Calculated properties

| compound | space group | case | method | remark | result |
|---|---|---|---|---|---|
| Si3CGe2 | P3m1 | neutral Ge vacancy defect (site 1 of 4), 36 atoms per supercell | r2SCAN | - | total magnetic moment per cell 0.000 μB; maximum local spin moment 0.000 μB |
| Al3Sb2As | P3m1 | Ge substituting for Al (next to 1 As and 3 Sb), 1 in 12 | PBEsol | doubtful: differences from other cells or methods may come from unequal k-meshes, smearings or other settings | total magnetic moment per cell 0.001 μB; maximum local spin moment 0.000 μB |
| β-germanium nitride | P6_3/m | neutral Ge self-interstitial, 42 atoms per supercell | PBEsol | doubtful: the moment doesn't fit the electron count, so bands are partly filled on this k-mesh | total magnetic moment per cell 0.778 μB; maximum local spin moment 0.252 μB |
| Ti2MgP2O10 | P2_1/c | neutral P vacancy defect, 30 atoms per supercell | PBEsol | - | total magnetic moment per cell 1 μB; maximum local spin moment 0.381 μB |
| Ba3S2Se | P-6m2 | substitutional La on the Ba site (next to 3 S and 3 Se), La doping level: 16.7% | LDA | doubtful | total magnetic moment per cell 0.000 μB; maximum local spin moment 0.000 μB |
| ordered Ge1.5Si1.5N4 | P31c | neutral Si vacancy defect, 28 atoms per supercell | PBEsol | - | total magnetic moment per cell 4 μB |
| GeSi5N8 | Pm | neutral N interstitial, 42-atom cell | PBEsol | - | total magnetic moment per cell 1 μB; maximum local spin moment 0.290 μB |
| TiO2 | Imma | V substituting for Ti, under +3% of biaxial strain in the (100) plane, 1 in 10 | PBEsol | - | total magnetic moment per cell 1 μB; maximum local spin moment 0.673 μB |
| ordered W0.5Mo0.5SSe | P-6m2 | substitutional Sb on the W site, 1 out of 4 | HSE06 | doubtful | total magnetic moment per cell 0.500 μB; maximum local spin moment 0.091 μB |
| ordered W0.75Mo0.25S0.25Se1.75 | P3m1 | neutral W vacancy defect (site 2 of 3), 36 atoms per supercell | r2SCAN+D3(BJ) | doubtful: the moment doesn't fit the electron count, so bands are partly filled on this k-mesh | total magnetic moment per cell 0.739 μB; maximum local spin moment 0.091 μB |
| Sc3GaO6 | R-3 | substitutional Pb on the Sc site (site 1 of 2), 1 out of 12 | PBEsol | - | total magnetic moment per cell 1 μB; maximum local spin moment 0.493 μB |
| ZnSiN2 | P3m1 | O substituting for N (next to 3 Si and 1 Zn), 1 in 18 | PBE | doubtful | total magnetic moment per cell 0.333 μB; maximum local spin moment 0.014 μB |
| ordered WS0.5Se1.5 | P3m1 | neutral W on the Se site (site 1 of 3), 24 atoms per supercell | rev-vdW-DF2 | doubtful: the moment doesn't fit the electron count, so bands are partly filled on this k-mesh | total magnetic moment per cell 1.616 μB; maximum local spin moment 0.880 μB |
| GeBi2Sb2Te7 | P-3m1 | neutral Te-on-Bi antisite, 36-atom cell | rev-vdW-DF2 | doubtful | total magnetic moment per cell 0.110 μB; maximum local spin moment 0.015 μB |
| Mn3CdLi2O8 | R-3m | substitutional Be on the Li site, 1 out of 4 | r2SCAN | doubtful: the moment doesn't fit the electron count, so bands are partly filled on this k-mesh | total magnetic moment per cell 18.82 μB; maximum local spin moment 2.806 μB |
| carbon dioxide | Ima2 | substitutional P on the O site (site 2 of 3), P doping level: 4.17% | LDA | - | total magnetic moment per cell 1 μB; maximum local spin moment 0.732 μB |
| GaTlZnO4 | R3m | substitutional Fe on the Zn site, 1 out of 4 | PBEsol+U | doubtful: the moment doesn't fit the electron count, so bands are partly filled on this k-mesh | total magnetic moment per cell 4.875 μB; maximum local spin moment 4.125 μB |
| ordered Hf0.25Ti0.75O2 | P2/m | substitutional vanadium on the Ti site (site 1 of 2), 1 out of 6 | PBE | doubtful | total magnetic moment per cell 1 μB |
| aluminum monosulfide | P6_3mc | substitutional Br on the S site (site 1 of 4), 1 out of 24 | r2SCAN+D3(BJ) | doubtful | total magnetic moment per cell 0.375 μB; maximum local spin moment 0.015 μB |
| pyrargyrite (silver thioantimonite) | - | substitutional Sn on the Sb site, 1 out of 6 | r2SCAN | doubtful | total magnetic moment per cell 0.451 μB; maximum local spin moment 0.049 μB |
| Al4Se3S | P3m1 | Zn substituting for Al (site 4 of 4), 1 in 16 | r2SCAN+D3(BJ) | - | total magnetic moment per cell 1 μB; maximum local spin moment 0.068 μB |
| ordered PbZr0.5Ti0.5O3 | I4mm | substitutional Bi on the Pb site, Bi doping level: 25% | SCAN | doubtful | total magnetic moment per cell 0.251 μB; maximum local spin moment 0.415 μB |
| Mn2PAsS6 | - | neutral Mn vacancy defect in a sheet, 30 atoms per supercell | PBE | - | total magnetic moment per cell 13 μB; maximum local spin moment 2.542 μB |
| ordered KMgSb0.5As0.5 | C2/c | substitutional Se on the As site, 1 out of 4 | r2SCAN | doubtful | total magnetic moment per cell 0.444 μB; maximum local spin moment 0.020 μB |